{"formula": "C4H8ClN", "sg": "P2_1/c, #14", "xc": "r²SCAN+rVV10", "nearest neighbours (H–N) [Å]": 1.04, "nearest neighbours (C–H) [Å]": 1.07, "nearest neighbours (C–C) [Å]": 1.20, "nearest neighbours (H–Cl) [Å]": 2.11}
{"formula": "SrCaMgSbP", "sg": "Cmc2_1, #36", "xc": "r²SCAN+rVV10", "nearest neighbours (Mg–P) [Å]": 2.58, "nearest neighbours (Ca–P) [Å]": 2.85, "nearest neighbours (Mg–Sb) [Å]": 2.91, "nearest neighbours (Sr–P) [Å]": 3.06}
{"formula": "Ba6RhPt", "sg": "Amm2, #38", "xc": "r²SCAN+rVV10", "nearest neighbours (Ba–Rh) [Å]": 3.01, "nearest neighbours (Ba–Pt) [Å]": 3.09}
{"formula": "AmOS", "sg": "Cmce, #64", "xc": "r²SCAN", "nearest neighbours (S–S) [Å]": 2.10, "nearest neighbours (Am–O) [Å]": 2.34}
{"formula": "C12H19NO6", "sg": "P2_1, #4", "xc": "r²SCAN+rVV10", "nearest neighbours (H–O) [Å]": 0.99, "nearest neighbours (H–N) [Å]": 1.02, "nearest neighbours (C–H) [Å]": 1.08, "nearest neighbours (C–C) [Å]": 1.36, "nearest neighbours (C–O) [Å]": 1.36}
{"formula": "CoPt6Zn", "sg": "P4/mmm", "xc": "r²SCAN", "nearest neighbours (Co–Pt) [Å]": 2.73, "nearest neighbours (Pt–Pt) [Å]": 2.73, "nearest neighbours (Pt–Zn) [Å]": 2.74}
{"formula": "ErMoO4Br", "sg": "P-1, #2", "xc": "r²SCAN", "nearest neighbours (Mo–O) [Å]": 1.74, "nearest neighbours (Er–O) [Å]": 2.22, "nearest neighbours (Er–Br) [Å]": 2.86}
{"formula": "Ti2Co3Ni3", "sg": "Pmmm", "xc": "r²SCAN", "nearest neighbours (Co–Co) [Å]": 2.51, "nearest neighbours (Ti–Ni) [Å]": 2.51, "nearest neighbours (Ni–Ni) [Å]": 2.52}
{"formula": "HgSe", "sg": "P4_2/mnm, #136", "xc": "r²SCAN+rVV10", "nearest neighbours (Hg–Se) [Å]": 2.62}
{"formula": "Lu2CuGe4O12", "sg": "P-1", "xc": "r²SCAN+U", "nearest neighbours (Ge–O) [Å]": 1.73, "nearest neighbours (Cu–O) [Å]": 1.96, "nearest neighbours (Lu–O) [Å]": 2.20}
{"formula": "CsLiTiSe3", "sg": "Cmcm, #63", "xc": "r²SCAN+rVV10", "nearest neighbours (Ti–Se) [Å]": 2.30, "nearest neighbours (Li–Se) [Å]": 2.54, "nearest neighbours (Cs–Se) [Å]": 3.52}
{"formula": "K2PuNb3O12", "sg": "R-3m, #166", "xc": "r²SCAN", "nearest neighbours (Nb–O) [Å]": 1.95, "nearest neighbours (Pu–O) [Å]": 1.99, "nearest neighbours (K–O) [Å]": 3.05}